Calculated properties

LAK on r²SCAN geometries run on amorphous In-Zn oxide (In:Zn = 2:1), In atom (bonded to 5 O; to 6 O without the defect; 3.00 Å from the defect) at an O vacancy with one H 2.8 Å away (charge -1; as H on metal; the missing O was bonded to 3 In; the metals nearest to the vacant site are In at 1.4 Å, Zn at 2.0 Å, Zn at 2.4 Å, In at 2.5 Å and Zn at 3.2 Å) (remark: such values missed their lab check, which had only other elements; a learned potential made the glass; the structure isn't a minimum in HSE06; it may ionize in a larger cell; metals trap two of the electrons, and in HSE06 such forms are almost never as stable as charge +1) finished: ¹¹⁵In quadrupolar coupling constant C_Q = 209 MHz
HSE run on sapphire (alumina), nickel substituting for aluminum, charge 0, spin 1/2, about C1 symmetry, nucleus: O with 3 Al at 1.88 to 2.00 Å and 1 Ni at 1.89 Å, 1.89 Å from the atom with the most spin finished: ¹⁷O HFC principal value A_ii (lowest in magnitude) = -4.39 MHz, ¹⁷O principal hyperfine coupling constant (middle by magnitude) = -4.72 MHz, ¹⁷O principal hyperfine coupling constant (largest in magnitude) = 11.7 MHz, core spin-polarisation contribution to A_iso(¹⁷O) = -5.78 MHz
r²SCAN run on a-In–Ga–Zn–O with cation ratio In:Ga:Zn = 5:1:6, O atom (of a hydroxyl; neighbours In at 2.18 Å (which has 5 O), In at 2.26 Å (6 O), In at 2.26 Å (6 O); H at 1.032 Å; 1.03 Å from the defect) at interstitial H (charge +1; as a hydroxyl; nearest metals In at 2.4 Å, Zn at 2.5 Å, In at 2.6 Å, In at 2.7 Å and In at 3.0 Å) (remark: not checked against measurements; a learned potential made the glass; without the cell's charged background, about 0.2 eV higher per unit of positive charge; with the core hole its sign may differ) finished: O 1s binding energy shift in the initial-state approximation, relative to the O mean in the pristine film = 0.24 eV, change in the atom's initial-state O 1s binding energy on introducing the defect = 0.90 eV
r²SCAN run on ruthenium [Fm-3m], under (001)[110] shear, all other stress components relaxed finished: true shear stress at a shear strain of 1.4% = 3.58 GPa, true shear stress at a shear strain of 3.5% = 8.97 GPa
r²SCAN+rVV10 run on a-Nb2O5, reaction Nb-O + H2 → Nb-H + H-O of one molecule with one Nb-O bond, single typical site: bond length 2 Å, Nb under attack with 6 O neighbors, departing O with 2 Nb neighbors and a bond angle of 163° (remark: a learned potential made the glass) finished: change in zero-point energy on forming the prereaction complex from the gas-phase molecule and the empty glass = 0.16 eV
r²SCAN on HSE06 geometries run on periclase (magnesium oxide), complex of fluorine substituting for oxygen and a missing magnesium atom, charge +1, spin 1, about Cs symmetry, nucleus: F with 5 Mg at 2.08 to 2.20 Å, part of the defect, 4.32 Å from the atom with the most spin (remark: HSE06, which gave the structure, may spread the hole too far; in a test radical the isotropic part was over 25% off the all-electron value) finished: a_iso(¹⁹F) = -3.56 MHz, anisotropic ¹⁹F hyperfine constant b (A∥ = a + 2b) = 1.16 MHz
transition-state theory on RPBE with PBEsol's prefactor run on single In adatom at a triangular-microfacet step edge (B step) on the (111) face of Pt (remark: the same calculation in r2SCAN+rVV10 missed its lab check on barriers; the program warned about an electronic state) finished: hop frequency per pathway for crossing the descending step at 25 °C = 1.1e+09 s⁻¹, hop frequency per pathway for crossing the descending step at 100 °C = 4.3e+09 s⁻¹, hop frequency per pathway for crossing the descending step at 250 °C = 2.1e+10 s⁻¹, hop frequency per pathway for crossing the descending step at 400 °C = 5.1e+10 s⁻¹
HSE06-D3//r²SCAN+rVV10 run on PH3 adsorbed on a free monolayer of MoSe2, coverage 0.66 per nm², intact (remark: not checked against measurements) finished: adsorption energy (negative if bound) = -0.30 eV
HSE06 at r²SCAN's lattice run on β-gallium oxide [C2/m], complex of beryllium substituting for gallium and fluorine substituting for oxygen, charge 0, at a 4-fold site of Ga and a 3-fold site of O, Cs symmetry, local vibrational mode: the highest of 2 (remark: its lab check passed, but had no case like this) finished: ω_harm = 917 cm⁻¹
r²SCAN with HSE06 band edges run on c-boron phosphide, bismuth substituting for boron, each chemical potential set to the energy per atom of the pure element (remark: not converged with the cell's size; not checked against measurements) finished: energy of defect formation with the Fermi level at the gap centre = 7.80 eV, energetically most favorable charge state, Fermi level halfway between VBM and CBM = 1 e
transition-state theory on r²SCAN+rVV10 run on Ti monomer at an A step (square microfacet) on Os(0001) (remark: this method missed its lab check on barriers) finished: Γ_hop per path on the terrace at 25 °C = 460000 s⁻¹, Γ_hop per path on the terrace at 100 °C = 1.1e+07 s⁻¹, Γ_hop per path on the terrace at 250 °C = 4.3e+08 s⁻¹, Γ_hop per path on the terrace at 400 °C = 3.3e+09 s⁻¹
HSE run on w-aluminum nitride, complex of zinc substituting for aluminum and hydrogen at an interstitial site, charge -1, spin 1/2, about Cs symmetry, nucleus: H with 3 Al at 1.96 to 2.05 Å and 3 N at 2.07 to 2.14 Å, part of the defect and with the most spin (remark: this charge is never the stable one) finished: eigenvalue of A(¹H) closest to zero = 1128 MHz, middle principal ¹H HFC value by magnitude = 1129 MHz, ¹H HFC A_zz (principal value of largest magnitude) = 1132 MHz
GGA-PBEsol run on adsorbate-free Mo(110), band of the symmetric Mo-C stretch of CH bonded to two C and two Mo (mixed with the skeletal bend at CH bonded to two C and two Mo; Mo-C stretch of CH bonded to two C and Mo; one mode per cell) at the reacting site before the step C5H5* + H* → CpH (earlier: CpH dissociates at a bond to H), 1.1 nm² supercell (remark: not checked against measurements) finished: infrared band strength per cell for out-of-plane polarisation = 0.2 km/mol
r²SCAN+rVV10 run on a shorted capacitor of wurtzite Al0.67Sc0.33N (0001) between Mo(110) electrodes, 8 cation planes thick, ordered alloy with zigzag chains of the rarer cation, bcc Mo strained to fit the film, single domain, with Ti in place of the metal of the electrode's first plane at its top interface, polarized toward the top interface, at the interface that the polarization points away from (remark: not checked against measurements; an interface reacted) finished: areal density of contacts between scandium in the film and molybdenum in the electrode = 16.9 per nm², shortest Sc(film)–Mo(electrode) distance = 2.75 Å, mean contact distance between the film's scandium and the electrode's molybdenum atoms = 3.32 Å
HISS run on rutile GeO2 [P42/mnm], Ta on Ge's site, net spin 0 μB at charge +1 and 1 μB at charge 0 (remark: this method missed its lab check) finished: (0/1+) defect level above the top of the valence band = 4.22 eV, (0/1+) defect level below the bottom of the conduction band = 0.82 eV
PBEsol ΔSCF on r²SCAN geometries run on TiN(001)/a-Al2O3/TiN(001) (+5.2 O/nm²), Ti atom (bonded to 5 N at 1.93 to 2.14 Å; 2.3 Å from the defect's centre; 0.3 Å into the electrode from the electrode's outer plane) at an O vacancy (2.1 Å into the amorphous Al2O3 from the electrode's outer plane) in a stack (remark: atoms' shifts narrowly missed their lab check; one small model of the interface; the stack has a lower, rebuilt form) finished: Ti 2p3/2 CEBE (zero at E_F, scale calibrated to one measured line) = 455.68 eV, Ti 2p XPS chemical shift from the mean line of the electrode interior in the defect-free stack = 0.19 eV, initial-state component of the Ti 2p binding-energy shift, referenced to the average peak position inside the electrode in the defect-free structure = 0.12 eV, Ti 2p final-state shift vs. the mean peak position in the electrode interior in the absence of the defect = 0.07 eV
HSE run on diamond-cubic germanium [Fd-3m], complex of substitutional aluminum and substitutional aluminum, total spin moment of 1 μB in the -1 charge state and 0 μB in the -2 charge state (remark: the pair isn't bound at some charges; such barriers missed their lab check, and real ones can be far lower) finished: classical electron trapping barrier from configuration-coordinate potential energy curves, defect charge -1 before capture = 0.11 eV
rev-vdW-DF2 run on Si2Cl6(ads) → SiCl2SiCl3(ads) + Cl(ads) on Si-terminated IrSi(011), axes b < a < c, at an Si precoverage of 7.6 nm⁻², 1.57 nm² surface supercell (remark: this method missed its lab check on clean surfaces' barriers; it binds differently on the clean surface) finished: TS energy shift, covered minus clean surface, gas-referenced = -0.52 eV
CCSD(T) with measured sublimation enthalpies run on the reaction WOCl4(g) + 2 Al(CH3)3(g) → W(s) + 2 Al(CH3)Cl2(g) + CO(g) + 3 CH4(g) finished: reaction enthalpy at 298 K = -4.16 eV
r²SCAN run on low quartz (silica), complex of carbon substituting for silicon and fluorine substituting for oxygen, total spin moment of 1 μB in the 0 charge state and 0 μB in the -1 charge state, with a metastable structure in the -1 charge state (remark: it has rearranged away from the named sites; from an extrapolated curve; such barriers missed their lab check, and real ones can be far lower) finished: classical barrier to hole trapping by the defect in charge state -1, from configuration-coordinate curves = 2.06 eV
HSE06 on r²SCAN geometries run on amorphous In-Ga-Zn oxide (In:Ga:Zn = 3:2:1), O atom (bonded to 2 In, 1 Ga and 1 Zn; to 1 In, 1 Ga and 1 Zn without the defect; 3.67 Å from the defect) at interstitial H (charge +1; as a hydroxyl; nearest metals Ga at 2.5 Å, In at 2.7 Å, Zn at 2.8 Å, Ga at 3.1 Å and In at 3.1 Å) (remark: such values missed their lab check; a learned potential made the glass; includes a lasting rearrangement of the glass) finished: ¹⁷O C_Q = 2.06 MHz
transition-state theory with Eckart tunneling on CCSD(T)//ωB97X-D3(BJ) run on gas-phase conversion of MoO2(CH3O)Cl to MoO2(CH3O)2 via protonolysis by CH3OH with release of HCl (remark: the same calculation in ωB97M-V missed its lab check on rates; its basis overbinds saddles with such heavy atoms, so the barrier is probably too low) finished: log10 k at 100 °C (high-pressure limit, k in cm³ molecule⁻¹ s⁻¹) = -18.4, log10 k at 200 °C (high-pressure limit, k in cm³ molecule⁻¹ s⁻¹) = -17.6, log10 k at 300 °C (high-pressure limit, k in cm³ molecule⁻¹ s⁻¹) = -17.1, log10 k at 400 °C (high-pressure limit, k in cm³ molecule⁻¹ s⁻¹) = -16.7
HSE06+D3(BJ) run on interstitial H close to the interface between an h-BN overlayer and monolayer WSe2, 0.5 Å into monolayer WSe2 from interface 2, bonded to 1 N in charge state +1 and to 1 B in charge state -1 (remark: one site in one model; includes a wider rearrangement of the stack; not converged with the cell's size; this method missed its lab check) finished: spacing of the (q/q−1) and (q+1/q) charge transition levels, U_eff = ε(q/q−1) − ε(q+1/q), at q = 0 = -0.61 eV
optB88-vdW//rev-vdW-DF2 run on reaction IrCp(CO)* → Ir(Cp)* + CO* on Ir(100) (remark: this method puts whole depositions too far uphill; an adsorbate's ring lies on the surface, and has nearly left its metal) finished: reaction energy at infinite separation of the adsorbed species = -0.41 eV